First-principles data

Task: estimate the LDA (VWN) result for the tetragonal ZnTi(101) surface (P4/mmm) (4.5 Å film) (remark: doubtful: it includes the strain energy of another functional's geometry).
Answer: specific surface energy 2.01 J/m2

Q: What does optB88-vdW give for a neutral H interstitial in Mg2Sc3Ag (P4/mmm) (24-atom cell)?
A: The density of states within about 0.4 eV of the Fermi energy is 1.038 states/eV per atom.

Q: What does PET-MAD-S 1.6 (machine-learned potential) give for ZrNbV4Ir2 (Pm)?
A: The Hill shear modulus is 85.21 GPa, the aggregate Young's modulus Y (VRH) is 221.5 GPa, the maximum phonon frequency at Γ (simulation cell) is 325.6 1/cm, the ΔE<sub>mix</sub> vs. P-4m2 ZrNb<sub>5</sub>Ir<sub>2</sub> and P-4m2 ZrV<sub>5</sub>Ir<sub>2</sub> is 17.43 meV/atom, the Poisson's ratio (Voigt–Reuss–Hill average) is 0.300 and the polycrystalline longitudinal sound velocity is 5.325 km s⁻¹.

Task: estimate the DD-r²SCANH result for tetragonal YbCs<sub>2</sub>Br<sub>4</sub> (I4/mmm) (remark: 4f levels left out).
Answer: theoretical bandgap energy 7.20 eV

Q: What does AM05 give for silicon replacing aluminum in tetragonal AlAuTi (I4mm) (1 in 9) (remark: doubtful: it includes the strain energy of another functional's geometry)?
A: The ΔE<sub>sub</sub> is 0.09 eV.

Task: estimate the HSE result for the (11-20) surface of AuCu2Sn3 (R-3) (3.6 Å film).
Answer: theoretical bandgap energy 0.00 eV

Task: estimate the HISS result for the tetragonal PdFeYSi<sub>2</sub>(100) surface (I-4m2) (11.8 Å film).
Answer: magnetic moment 0.49 μ_B/atom

Task: estimate the optB86b-vdW result for Mg2Cu3Ga (P63/mmc) (remark: doubtful).
Answer: density of states within about 0.4 eV of the Fermi energy 0.257 states/eV per atom

Q: What does r²SCAN give for the hexagonal CuMgP(10-10) surface (P6<sub>3</sub>mc) (3.4 Å film) (remark: doubtful)?
A: The workfunction is 4.01 eV.

Q: What does mBEEF give for a neutral vacancy on the cadmium sublattice (site 2 of 3) in monoclinic Cd<sub>4</sub>Mg<sub>2</sub>S<sub>3</sub>Se<sub>3</sub> (P2/m) (24-atom cell) (remark: doubtful)?
A: The net μ<sub>spin</sub> per cell is 0.442 μB and the maximum atom-resolved spin moment is 0.044 μB.

Task: estimate the HISS result for orthorhombic V<sub>2</sub>Co<sub>4</sub>SiGe<sub>3</sub> (Amm2) (remark: doubtful: the cells may be in different spin or electronic states, so their differences needn't come from the stated change).
Answer: magnetic moment 0.88 μ_B/atom

Task: estimate the r²SCAN result for the orthorhombic SnInZr(001) surface (Cmcm) (8.3 Å film).
Answer: density of states within about 0.2 eV of the Fermi energy 0.678 states/eV per atom

Q: What does BEEF-vdW give for triclinic V<sub>3</sub>Ti<sub>5</sub>O<sub>16</sub> (P1) (remark: doubtful: it includes the strain energy of another functional's geometry)?
A: The heat of formation is -2.78 eV atom⁻¹.

Task: estimate the vdW-DF-cx result for the tetragonal Ru<sub>4</sub>NbY<sub>3</sub>(110) surface (P4/mmm) (11.6 Å film) (remark: doubtful: it includes the strain energy of another functional's geometry).
Answer: specific surface energy 2.04 J/m2

Q: What does HSE give for the monoclinic Ni<sub>5</sub>V(110) surface (C2/m) (12.5 Å film)?
A: The theoretical bandgap energy is 0.00 eV.

Task: estimate the HSE result for rhombohedral ZnCdMg<sub>2</sub>Te<sub>4</sub> (R3m).
Answer: theoretical largest E<sub>g</sub> near the Fermi energy 2.065 eV and theoretical energy gap between occupied and unoccupied states 2.065 eV